{"formula": "SrRhRuO6", "sg": "P312", "xc": "r2SCAN meta-GGA", "modulus of rigidity (G) [GPa]": 40.1, "modulus of elasticity in tension [GPa]": 106, "Poisson's ratio σ": 0.33, "ρ_calc [g/cm³]": 5.22, "bulk modulus −V(∂P/∂V) [GPa]": 87.4, "universal elastic anisotropy index": 1.2}
{"formula": "GdFe(CN)6·4H2O", "sg": "Cmcm", "xc": "r2SCAN+rVV10", "modulus of rigidity (G) [GPa]": 12.0, "modulus of elasticity in tension [GPa]": 32.6, "Poisson's ratio σ": 0.36, "ρ_calc [g/cm³]": 2.35, "bulk modulus −V(∂P/∂V) [GPa]": 37.1, "universal elastic anisotropy index": 0.59}